Calculated properties

Task: estimate the r2SCAN ΔSCF result for an O atom (neighbours Zn at 1.96 Å (which has 4 O), Zn at 2.14 Å (4 O), In at 2.14 Å (6 O), In at 2.21 Å (3 O); 2.95 Å from the defect) at an O vacancy (charge 0; the missing O was bonded to 2 In and 1 Zn; nearest metals In at 1.6 Å, In at 1.9 Å, Zn at 3.4 Å, Zn at 3.4 Å and Zn at 3.5 Å) in reduced-density amorphous InGaZnO4 (ρ = 5.53 g cm⁻³) (remark: not checked against measurements; a learned potential made the glass).
Answer: EB(O 1s) − ⟨EB(O 1s, defect-free film)⟩ -0.11 eV